SrCaAgSb (space group #216) | PET-OMAD-S (machine-learned potential) | energy of formation -0.69 eV per atom
ordered SnGe₁.₅Si₀.₅N₄ (space group #160), -0.75% strain applied along the [0001] axis | r2SCAN | energy relative to the unstrained cell 0.816 meV/atom | uniaxial stress, positive in tension -3.263 GPa
ScNb₂Ru₃ (space group #123) | r2SCAN | Drude plasma energy (mean over directions) 3.837 eV | Drude plasma energy (in the basal plane) 4.378 eV | Drude plasma energy (along c) 2.412 eV | resistivity times mean free path, ρλ (mean over directions) 14.50 10⁻¹⁶ Ω m² | resistivity times mean free path, ρλ (in the basal plane) 11.18 10⁻¹⁶ Ω m² | resistivity times mean free path, ρλ (along c) 35.71 10⁻¹⁶ Ω m²
Hg2Cd2SeTe3 (space group Fmm2) | PBEsol | energy of formation -0.28 eV per atom